Calculated properties

Calculations on vacant O site near the boundary between non-crystalline HfO$_{2}$ and non-crystalline InGaZn$_{4}$O$_{7}$ (0.6 Å into the amorphous InGaZn4O7 from interface 1, total charge 0, reaction: the O vacancy + H2 → 2 H on its cations) with HSE (remark: one path at one site in one model; the H2 is bound to the site; not checked against measurements) yield a ΔE$_{TS}$ vs. neutral site + H$_{2}$(g) of 1.36 eV.
Calculations on host Al-O bond close to the interface of an amorphous Al$_{2}$O$_{3}$ film on amorphous InGaZnO$_{4}$ (0.3 Å into the amorphous InGaZnO4 from interface 1, total charge 0, reaction: among the atoms of Al-O + H2, a step that breaks In-O, Zn-O, Zn-O and H-H and forms Zn-O, Zn-H, Zn-O and O-H) with r²SCAN (remark: one path at one site in one model; a more direct path may be much lower; not checked against measurements) yield a ΔE$_{TS}$ vs. neutral site + H$_{2}$(g) of 2.15 eV.
Calculations on a regular Si-O bond near the interface of nitrided SiO2 on Si(001) (0.9 Å into the amorphous SiO2 from interface 1, total charge 0, reaction: among the atoms of Si-O + H2, a step that breaks H-H and forms Si-H and O-H) with r²SCAN (remark: one path at one site in one model; a more direct path may be much lower; a higher saddle may be missing; not checked against measurements) yield a ΔE$_{TS}$ vs. neutral site + H$_{2}$(g) of 2.92 eV.
With r²SCAN+rVV10, we obtain for an O vacancy near the interface of monoclinic HfO2(001) on amorphous SiO2 (5.9 Å into the monoclinic HfO2 from interface 1, total charge 0, reaction: among the atoms of the O vacancy + H2, a step that breaks Hf-H, Hf-H and Hf-H and forms Hf-H and Hf-H) (remark: one path at one site in one model; a more direct path may be much lower; not checked against measurements) a ΔE$_{TS}$ vs. neutral site + H$_{2}$(g) of -0.86 eV.
With HSE06+D3(BJ), we obtain for a regular B-N bond near the interface of h-BN on monolayer MoS2 (1.8 Å into the h-BN from interface 1, total charge 0, reaction: among the atoms of B-N + H2, a step that breaks H-H and forms B-H and N-H) (remark: one path at one site in one model; a more direct path may be much lower; an end point may not be fully relaxed; may include a change elsewhere in the stack; not checked against measurements) a ΔE$_{TS}$ vs. neutral site + H$_{2}$(g) of 2.56 eV.
With HSE, we obtain for an O vacancy near the interface of amorphous HfO2 on amorphous In2O3 (6.5 Å into the amorphous In2O3 from interface 1, total charge 0, reaction: the O vacancy + H2 → 2 H on its cations) (remark: one path at one site in one model; an end point may not be fully relaxed; more than one step, with one saddle converged; not checked against measurements) a ΔE$_{TS}$ vs. neutral site + H$_{2}$(g) of 1.29 eV.
With HISS, we obtain for host Hf-O bond close to the interface of an amorphous HfO$_{2}$ film on amorphous In$_{3}$GaZn$_{2}$O$_{8}$ (1.7 Å into the amorphous HfO2 from interface 1, total charge 0, reaction: among the atoms of Hf-O + H2, a step that breaks Zn-O and H-H and forms In-H, Zn-O and O-H) (remark: one path at one site in one model; a more direct path may be much lower; not checked against measurements) a ΔE$_{TS}$ vs. neutral site + H$_{2}$(g) of 0.70 eV.
Calculations on vacant O site near the boundary between non-crystalline HfO$_{2}$ and non-crystalline InGa$_{3}$Zn$_{2}$O$_{8}$ (0.7 Å into the amorphous InGa3Zn2O8 from interface 1, total charge 0, reaction: the O vacancy + H2 → 2 H on its cations) with r²SCAN+rVV10 (remark: one path at one site in one model; an end point may not be fully relaxed; more than one step, with one saddle converged; not checked against measurements) yield a ΔE$_{TS}$ vs. neutral site + H$_{2}$(g) of 1.59 eV.
Calculations on an O vacancy near the interface of amorphous SiO2 on amorphous InGaZnO4 (6.4 Å into the amorphous InGaZnO4 from interface 1, total charge 0, reaction: the O vacancy + H2 → 2 H on its cations) with HISS (remark: one path at one site in one model; not checked against measurements) yield a ΔE$_{TS}$ vs. neutral site + H$_{2}$(g) of 1.60 eV and a final-state energy relative to the isolated neutral site and gas-phase H$_{2}$ of 0.05 eV.
Calculations on O vacancy close to the Ge(001)/Al$_{2}$O$_{3}$ interface (0.4 Å into the amorphous Al2O3 from interface 1, the upper (001) face of Ge against Al2O3, total charge 0, reaction: among the atoms of the O vacancy + H2, a step that breaks Ge-H, Ge-H and Al-O and forms Ge-H, Ge-H, Ge-O, O-Al, Al-O and Al-H) with r²SCAN+rVV10 (remark: one path at one site in one model; a more direct path may be much lower; not checked against measurements) yield a ΔE$_{TS}$ vs. neutral site + H$_{2}$(g) of 1.55 eV.
With HSE, we obtain for vacant O site near the boundary between non-crystalline HfO$_{2}$ and non-crystalline InGaZnO$_{4}$ (0.7 Å into the amorphous HfO2 from interface 2, total charge 0, reaction: the O vacancy + H2 → 2 H on its cations) (remark: one path at one site in one model; not checked against measurements) a ΔE$_{TS}$ vs. neutral site + H$_{2}$(g) of 1.09 eV and a final-state energy relative to the isolated neutral site and gas-phase H$_{2}$ of -0.15 eV.
Calculations on a regular Si-O bond near the interface of HfO2/SiO2 on Si0.75Ge0.25(001) strained to Si (0.5 Å into the amorphous SiO2 from interface 1, the upper (001) face of Si0.75Ge0.25 against SiO2, total charge 0, reaction: Si-O + H2 → Si-H + H-O) with r²SCAN+rVV10 (remark: one path at one site in one model; may include a change elsewhere in the stack; not checked against measurements) yield a ΔE$_{TS}$ vs. neutral site + H$_{2}$(g) of 1.93 eV and a final-state energy relative to the isolated neutral site and gas-phase H$_{2}$ of 1.08 eV.